Crystal & Case & Functional & Remark & Result \\
\hline
a free-standing (101) film of 10 cation layers cut from polar orthorhombic (Pca21) Hf0.5Zr0.5O2 & polar axis c, Hf and Zr in alternate planes, bare & PBEsol on r2SCAN+rVV10 geometries & not checked against measurements; includes the effect of the field from its faces' net charge & excess energy per surface area (mean of both faces, relative to the crystal) 1.889 J/m²; energy relative to the bulk monoclinic (P21/c) phase 489.1 meV per cation \\
isolated slab with 6 metal-atom layers built from bulk ferroelectric Pca21 ZrO$_{2}$ in the (001) orientation & bare slab, polar direction along c, face labels follow the polarization of the bulk-truncated structure & r2SCAN+rVV10 & not checked against measurements; the film left that phase as it relaxed, and what it became depends on the search & excess energy per surface area (mean of both faces, relative to the crystal) 1.888 J/m²; energy relative to the bulk monoclinic (P21/c) phase 559.0 meV per cation; vacuum level at the polarization's positive face minus that at its negative face 0.00 eV \\
isolated slab with 2 metal-atom layers built from bulk ferroelectric Pca21 HfO$_{2}$ in the (111) orientation & polar direction c, O → 2 F exchanges at a density of 4 per 45 Å² per surface, face signs follow the as-cut polarization & PBEsol on r2SCAN+rVV10 geometries & not checked against measurements; the film left that phase as it relaxed, and what it became depends on the search; the phase may yet survive in DFT & excess energy per surface area (mean of both faces, relative to the crystal and free HF and H2O at 0 K) -0.862 J/m²; energy relative to the bulk monoclinic (P21/c) phase and free HF and H2O at 0 K -544.3 meV per cation; energy change from the bare film (per O replaced by 2 F, taking up HF and giving off H2O, negative if favorable) -1.504 eV; vacuum level at the polarization's positive face minus that at its negative face -0.25 eV \\